Simulation summary

## magnesium zinc vanadium oxide Mg6ZnVO8 (P4/mmm, No. 123)
r2SCAN+U results
VB1–VB2 splitting in the spin channel of the VBM: 0.12 eV

## Ag1 Au2 In1 Y3 Zn2 (Amm2, No. 38)
DFT-r2SCAN results
ΔHf: -0.7 eV atom⁻¹

## magnesium vanadium oxide MgV2O4 (Cm, No. 8)
r2SCAN+U results
modulus of rigidity: 68.6 GPa
elastic modulus (E): 183 GPa
transverse contraction ratio: 0.33
ρ: 4.23 g cm⁻³
incompressibility K: 180 GPa
A^U: 0.69
expt.: MgV2O4 (spinel, Fd-3m): density = 4.246 g/cm³ (X-ray density)

## Ag2 In2 Se3 Te1 (C2, No. 5)
r2SCAN+rVV10 results
bulk modulus divided by modulus of rigidity: 4.02
compressional wave velocity: 3.41 km s⁻¹
shear wave velocity: 1.48 km s⁻¹
average acoustic velocity: 1.67 km s⁻¹
Debye temperature θD: 162 K
minimum lattice thermal conductivity κ_min: 0.38 W m⁻¹ K⁻¹

## SrV(PO4)2 (P-1)
r2SCAN+U results
mean atomic spin moment of vanadium including its induced spin density: 1 μB

## hafnium ruthenium nitride Hf3RuN (Cmcm, No. 63)
DFT-r2SCAN results
real dielectric function ε1(633 nm): 3.3
ε″(633 nm): 19

## niobium vanadium oxide NbVO4 (P2_1/c, No. 14)
r2SCAN+U results
m*_DOS (electrons): 5.3 m_0
conduction band effective density of states Nc at 300 K: 3e+20 cm⁻³
energy offset of the next same-spin conduction band: 0.00 eV
absolute energy difference between the majority- and minority-spin conduction band edges: 0.50 eV
hole effective mass mh*: 16 m_0
mh* (DOS): 14 m_0

## intermetallic MnNi4Zn (C2/m, No. 12)
DFT-r2SCAN results
resistivity–mean free path product along the worst axis: 12.0 ×10⁻¹⁶ Ω m²
current spin polarisation P: 68 %

## cesium copper chromium fluoride Cs2Cu3CrF12 (R-3m, No. 166)
r2SCAN+U results
spontaneous magnetization: 0.051 T
spin polarisation at the Fermi level: 22 %

## scandium hafnium nitride ScHfN (P3m1, No. 156)
DFT-r2SCAN results
NN Hf–N separation: 2.23 Å
NN Sc–N separation: 2.23 Å

## As1 Ca2 P1 Rh2 (Pmc2_1, No. 26)
DFT-r2SCAN results
DOS(EF): 0.66 per eV per atom

## La2 N1 Te1 (P4/nmm, No. 129)
r2SCAN+rVV10 results
real dielectric function ε1(633 nm): 3.3
ε″(633 nm): 2.4

## Ca4BiSbO (I4mm)
r2SCAN+rVV10 results
modulus of rigidity: 34.5 GPa
elastic modulus (E): 84.2 GPa
transverse contraction ratio: 0.22
ρ: 4.68 g cm⁻³
incompressibility K: 49.1 GPa
A^U: 0.26

## intermetallic BaGa3 (P6_3/mmc, No. 194)
DFT-r2SCAN results
imaginary part of the interband dielectric function at 3 eV: 13
imaginary part of the interband dielectric function at 5 eV: 7.4

## C20 F28 Mg1 N2 (P-1, No. 2)
r2SCAN+rVV10 results
carbon 2p occupation number per atom: 2.0
carbon 2p band centre (filled states only, valence band top at zero): -6.86 eV
nitrogen 2p occupation number per atom: 4.0
nitrogen 2p band centre (filled states only, valence band top at zero): -3.01 eV
fluorine 2p occupation number per atom: 5.1
fluorine 2p band centre (filled states only, valence band top at zero): -6.59 eV

## potassium uranium zirconium oxide K3U2ZrO9 (P3m1, No. 156)
r2SCAN+U results
VB1–VB2 splitting in the spin channel of the VBM: 1.11 eV
energy distance to the opposite-spin VBM: 1.07 eV